Computed values

compound  symmetry  case  theory  remark  result
normal spinel magnesium aluminum oxide  -  Niᵢ  G0W0 from r2SCAN + r2SCAN relaxation energies  a lower state may be missing; less sure for a partly filled d or f shell; an unsure finite-size correction; the carriers may be the host's own; a charge may not be stable; the host's gap may be too narrow; a doubtful quasiparticle; not converged with the cell's size; not checked against measurements  transition level above valence band (+4/+3) 1.02 eV
w-aluminium nitride  -  Nᵢ, μ_tot(q = -2) = 1 μB, μ_tot(q = -3) = 0 μB  DD-r2SCAN  one charge is never the lowest (negative U)  transition level above valence band (-2/-3) 4.72 eV; transition level below conduction band (-2/-3) 1.93 eV
hexagonal indium(III) nitride  -  Ir_{In}  HSE06 + a hydrogenic model with r2SCAN's band mass  an unsure finite-size correction; spin-orbit coupling matters here, and is left out; less sure for a partly filled d or f shell; this method missed its lab check  transition level above valence band (+2/+1) 0.66 eV; transition level below conduction band (+2/+1) 0.02 eV; transition level above valence band (+1/0) 0.68 eV; transition level below conduction band (+1/0) 0.00 eV
HfZrO4  Cmmm  Se on O's site, on the 4j site with 2 Hf + 1 Zr neighbours at a mean 2.10 Å  G0W0 from r2SCAN + r2SCAN relaxation energies  an unsure finite-size correction; the host's gap may be too narrow; not converged with the cell's size; not checked against measurements  transition level above valence band (+6/+4) 1.54 eV
Ga3AlP4  P-43m  Re on Ga's site, an ordered alloy  HSE06 hybrid DFT  spin-orbit coupling matters here, and is left out; less sure for a partly filled d or f shell; a charge may not be stable  transition level above valence band (+2/+1) 0.03 eV; transition level below conduction band (+2/+1) 2.25 eV
cubic strontium titanium oxide  Pm-3m, cubic  Re_{Ti}  r2SCAN with HSE06 band edges  spin-orbit coupling matters here, and is left out; less sure for a partly filled d or f shell; a charge may not be stable; the host's gap is unsure  transition level above valence band (+3/+2) 2.08 eV; transition level below conduction band (+3/+2) 1.25 eV; transition level above valence band (+2/+1) 2.26 eV; transition level below conduction band (+2/+1) 1.07 eV
rhombohedral perovskite LaAlO3  -  Bi on Al's site, net spin 1 μB at charge +1 and 0 μB at charge 0  HISS  one charge is never the lowest (negative U); this method missed its lab check  transition level above valence band (+1/0) 3.43 eV; transition level below conduction band (+1/0) 2.73 eV
zinc-blende ZnS  F-43m, cubic  Si_{S}  HSE06 hybrid DFT  a charge may not be stable; the host's gap may be too narrow  transition level above valence band (+2/+1) 0.93 eV; transition level below conduction band (+2/+1) 2.45 eV; transition level above valence band (+1/0) 1.13 eV; transition level below conduction band (+1/0) 2.25 eV
B1 magnesia  -  Hᵢ, μ_tot(q = +1) = 0 μB, μ_tot(q = 0) = 1 μB  HSE06 hybrid DFT  one charge is never the lowest (negative U)  transition level above valence band (+1/0) 5.52 eV; transition level below conduction band (+1/0) 1.02 eV
hexagonal gallium(III) nitride  -  nearest-neighbor F_{N}–Be_{Ga} pair, most favourable atomic arrangement for each defect charge  DD-r2SCAN  not checked against measurements  transition level above valence band (+1/-1) 3.34 eV; pressure coefficient of the transition level's height above the valence band (+1/-1) -2 meV/GPa; pressure coefficient of the transition level's depth below the conduction band (+1/-1) 40 meV/GPa
monoclinic hafnium dioxide  -  nearest-neighbor Fᵢ–Ba_{Hf} pair, most favourable atomic arrangement for each defect charge  r2SCAN meta-GGA  not checked against measurements  transition level above valence band (-1/-3) 1.40 eV; pressure coefficient of the transition level's height above the valence band (-1/-3) 26 meV/GPa; pressure coefficient of the transition level's depth below the conduction band (-1/-3) -21 meV/GPa
alpha-aluminium oxide  R-3c, rhombohedral  Nb_{Al}, μ_tot(q = +1) = 1 μB, μ_tot(q = 0) = 2 μB  HISS  this method missed its lab check  transition level above valence band (+1/0) 5.25 eV; transition level below conduction band (+1/0) 4.19 eV
BN  F-43m  C on N's site next to C on N's site, in its lowest form at each charge  HSE06 hybrid DFT  not checked against measurements  transition level above valence band (+1/0) 0.06 eV; pressure coefficient of the transition level's height above the valence band (+1/0) -7 meV/GPa; pressure coefficient of the transition level's depth below the conduction band (+1/0) 10 meV/GPa
zinc-blende GaP  F-43m  Rh on Ga's site  G0W0 from r2SCAN + r2SCAN relaxation energies  less sure for a partly filled d or f shell; a charge may not be stable; not converged with the cell's size; not checked against measurements  transition level above valence band (+2/+1) 0.09 eV
silicon carbodiimide nitride  Aea2, orthorhombic  Li_{C}  DD-RSH-CAM  -  transition level above valence band (+3/+2) 2.28 eV; transition level below conduction band (+3/+2) 5.18 eV; transition level above valence band (+2/+1) 3.15 eV; transition level below conduction band (+2/+1) 4.31 eV
cristobalite-like germanium(IV) selenide  I-42d, tetragonal  Pdᵢ  r2SCAN+rVV10 with HSE06 band edges  a lower state may be missing; less sure for a partly filled d or f shell; a charge may not be stable  transition level above valence band (+2/+1) 0.10 eV; transition level below conduction band (+2/+1) 2.28 eV